Computed values

| compound | symmetry | case | theory | remark | result |
|---|---|---|---|---|---|
| SiHBr(ads) → SiBr(ads) + H(ads) on Si-terminated Mo3Si(110) | - | - | harmonic transition-state theory on r2SCAN+rVV10//rev-vdW-DF2 | the same calculation in rev-vdW-DF2 missed its lab check on barriers | 200 °C forward rate constant, log10(k/s⁻¹) 11.1; 300 °C forward rate constant, log10(k/s⁻¹) 11.5; 400 °C forward rate constant, log10(k/s⁻¹) 11.8 |
| the reaction AlF* + H* → Al* + HF* on Al/Ir-terminated IrAl(110) | - | - | optB88-vdW//rev-vdW-DF2 | this method puts whole depositions too far uphill | ΔE of reaction with adsorbates at infinite separation 2.62 eV |
| alpha-Al2O3 | R-3c | Be at the Al position, C1 defect of charge +1, with weakly broken C3 symmetry | HSE06 at r2SCAN's lattice | - | mean Be–O distance (defect Be to 3 O neighbours) 1.589 Å |
| aqueous cleavage of the Si-O bond of Si(CH2Cl)(OH)2-OSiH3 (a cluster model of a low-k film or a silane's monolayer) by HF2⁻ | - | extra explicit waters: 3, etchant: 1 M, mechanism: associative | ωB97M-V/C-PCM//B3LYP-D4 | this method missed its lab check | Gibbs free energy of the reactant complex relative to the separated reactants at 25 °C 9.5 kJ/mol; activation free energy ΔG‡ from the isolated reactants to TS1 at 25 °C (H transfer with formation of the Si-F bond) 54.0 kJ/mol; G_rel of the intermediate (adduct, 25 °C, separated reactants as reference) 34.3 kJ/mol; Gibbs free energy of TS2 (Si–O bond cleavage with H transfer) relative to the separated reactants at 25 °C 53.0 kJ/mol; relative free energy of the product complex (PC) at 25 °C, with the sum of the isolated reactants set to zero 17.7 kJ/mol |
| non-crystalline In–Ga–Zn oxide with [In]:[Ga]:[Zn] = 1:3:2 | - | O atom (bonded to 2 Ga and 1 Zn at 1.80 to 1.92 Å), quenched structure 2, no defects | LAK on r2SCAN geometries | such values missed their lab check; a learned potential made the glass | ¹⁷O quadrupolar coupling constant C_Q 5.04 MHz |
| (101)-oriented α-cristobalite SiO2 with a single-silanol surface concentration of 4.9 × 10¹⁴ cm⁻² | - | Hf atom (in C3H11HfO3Si; bonded to 3 O, and to 2 O of the surface) of the adsorbed product of the step Hf-O-H* + SiMe3(NMe2) → Hf-O-SiMe3* + HNMe2 (earlier: HfCl4 binds at O-H and loses Cl as HCl, then H2O replaces the grafted group's Cl with OH, releasing HCl (three times)), surface coverage 0.61 nm⁻² | r2SCAN+rVV10 | the product may have lower forms | shortest Hf–O bond 1.92 Å; longest Hf–O bond length 2.02 Å; length of the shortest bond from hafnium to surface oxygen 1.94 Å; Hf-O bond length to surface (max) 2.40 Å; z − z(top heavy atom of the adsorbate-free surface) 1.2 Å |
| MoC | P-6m2 | Cu on Mo's site, rich limits set by the pure elements or spontaneous vacancies, ignoring other compounds | optB86b-vdW on r2SCAN geometries | not checked against measurements | solution energy of Cu under Mo-rich conditions, relative to bulk Cu 4.10 eV; solution energy of Cu under C-rich conditions, relative to bulk Cu 3.65 eV |
| solid Li2(diglyme)(hfac)2(H2O) | - | type: molecular crystal, space group: P-1, Z (primitive): 2, model: ordered (actual crystal disordered) | r2SCAN+rVV10//rev-vdW-DF2 | the same calculation in rev-vdW-DF2 missed its lab check on differences between like compounds | vibrationless sublimation energy Δ_subE at 0 K 199.4 kJ/mol; sublimation enthalpy at 298 K from the static energy with a −2RT correction 194.4 kJ/mol |